Computed values

Calculations on the wurtzite polymorph of Zn0.67Mg0.33O with S substituting for 8.33 of every 100 anions (no applied stress, one SQS realization with cell contents Zn32Mg16O44S4) with r2SCAN (remark: the same calculation in r2SCAN+rVV10 missed its lab check) yield an ε∞,⊥ of 3.81 and an ε∞ (E ∥ c) of 3.92.